Within TASK on r2SCAN geometries, O-doped 3C-SiC (F-43m) with 6.25% of the Si sites substituted (3.0×10²¹ cm⁻³) (periodically arranged neutral dopants, cell fixed to the undoped r2SCAN one, site point group mm2, spin-orbit interaction omitted) (remark: not checked against measurements) is found to have a calculated mean energy of the lowest majority-spin impurity band in the gap above the valence band edge of 0.11 eV, a calculated E_min(IB, majority spin) − E_VBM for the lowest in-gap impurity band of -0.14 eV, a calculated upper edge of the lowest majority-spin in-gap impurity band above the VBM of 0.32 eV, a fractional occupation of the lowest-energy majority-spin impurity band in the gap of 100 %, a PDOS weight on O of the lowest majority-spin in-gap impurity state of 15 % and an O-neighbor share of the lowest majority-spin in-gap impurity band of 42 %.